Compound	Space group	System	Theory	Remark	Result	measured
KAuTe	P63/mmc	Sb replacing Te (Sb_Te), 1 in 8	PBEsol0	doubtful	net magnetic moment of the simulation cell (spin only) 0.000 μ_B; largest local magnetic moment (spin contribution) 0.000 μ_B	-
Cd3Hg2S3Se2	C2	(100) face, 18.8 Å film	DFT-LDA	-	VBM depth below vacuum 5.92 eV	-
LaAlGe2	Cmcm	(001) face, 9.4 Å film	r2SCAN meta-GGA	-	⟨dNN⟩ 2.683 Å; distance between the top and bottom atomic planes of the slab 7.413 Å; shortest interatomic distance d_min 2.477 Å	-
Sc4InAl2N7	Cm	neutral In antisite on the Al site (In_Al) (site 2 of 2), 42-atom cell, from the pure elements	HSE06 hybrid DFT	doubtful: it includes the strain energy of another functional's geometry	defect formation energy 3.13 eV	-
InSb-IV	Cmcm	Sc replacing In (Sc_In) (site 1 of 2), 1 in 12	r2SCAN meta-GGA	-	density of states within about 0.4 eV of the Fermi energy 0.352 states/eV per atom	-
HfSiO4	I41/amd	K substituting for Hf, 1 in 8	DFT (PBEsol)	-	calculated largest spacing between adjacent energy levels near the Fermi level 4.969 eV; calculated HOMO-LUMO gap 0.000 eV	undoped HfSiO4 (amorphous): band gap 6.0 eV
CaZr5N6	C2/m	-	r2SCAN+SOC	-	density of states within about 0.4 eV of the Fermi energy 0.263 states/eV per atom	-
SmZn2Al2	I4/mmm	-	HSE06 hybrid DFT	not the ground state	calculated Eg 0.00 eV	-
Mo2CoNiSi2	R3m	-	HSE06 hybrid DFT	-	calculated Eg 0.00 eV	-
BaSrMg12Zn8	P-6m2	-	r2SCAN meta-GGA	-	enthalpy of mixing ΔH_mix from the P-6m2 end members BaMg6Zn4 and SrMg6Zn4 -0.225 meV/atom	-
CdZn5Te6	P3m1	Sb substituting for Zn (site 4 of 5), 1 in 15	BEEF-vdW	doubtful: the moment doesn't fit the electron count, so bands are partly filled on this k-mesh	net magnetic moment of the simulation cell (spin only) 0.778 μ_B; largest local magnetic moment (spin contribution) 0.168 μ_B	-
Sr4PoS3	Pm-3m	-	DFT (PBEsol)	-	speed of sound (longitudinal, polycrystalline) 4.271 km s⁻¹; polycrystalline transverse sound velocity 2.513 km s⁻¹; Debye temperature from elastic constants 267.2 K	-
MgInSiN3	Cc	Ge substituting for Si, 1 in 8	DFT (PBEsol)	doubtful: the cell isn't fully relaxed	substitution energy E_sub 2.44 eV	-
La3Zn2Sn2	Immm	(100) face, 8.9 Å film	HSE06 hybrid DFT	doubtful: it includes the strain energy of another functional's geometry	surface formation energy 1.09 J/m2	-
Zr5RuFe4	P4/mmm	(110) surface, 8.9 Å film	DFT (PBEsol)	-	density of states within about 0.2 eV of the Fermi energy 1.001 states/eV per atom; electron spin polarization in an energy window around EF -43.58 %; largest local magnetic moment (spin contribution) 1.256 μ_B	-
Sc4Sb3AsO12	R3m	-	HSE06 hybrid DFT	-	V/N 14.8 Å^3/atom	-
Co3PtNi2	C2/m	-	HSE06 hybrid DFT	-	magnetic moment 1.35 μ_B/atom	-
K3BP2	C2/c	(110) surface, 18.5 Å film	r2SCAN meta-GGA	-	surface formation energy 0.27 J/m2	-
Ga4P3As	P2221	neutral P antisite on the As site (P_As), 32-atom cell, from the pure elements	r2SCAN meta-GGA	-	defect formation energy -0.15 eV	-
Sc2Ru3Co	R-3m	neutral Sc-on-Ru antisite, 24-atom cell	r2SCAN meta-GGA	-	mean outward relaxation of the nearest neighbours around the defect 0.030 Å; greatest distance moved by any host atom 0.096 Å	-
CrBr2	P42/mnm	-	vdW-DF2	-	largest local magnetic moment (spin contribution) 3.678 μ_B	-
scheelite-type SrMoO4	I41/a	Mg substituting for Sr, 1 in 4	DFT (PBEsol)	-	a-axis lattice constant 5.343 Å; c 11.71 Å; ⟨d⟩ from the doped site to its 8 NNs 2.528 Å; atomic volume change ΔΩ/Ω0 -3.200 %	-
TiZn6	R-3m	(0001) face, 6.9 Å film	DFT (PBEsol)	-	surface formation energy 1.20 J/m2	-
AgCu6	Immm	-	SG4	-	density of states within about 0.2 eV of the Fermi energy 0.280 states/eV per atom	-